- clean La₂O₃(0001) (hexagonal polymorph), etch step Br2(g) → Br and Br, at the surface (Br2 breaking its Br-Br bond), 1.20 nm² cell: r2SCAN+rVV10 (remark: charges from the smooth valence density) net charge of the gas-derived atoms from Bader analysis of the adsorbed product state -0.52 e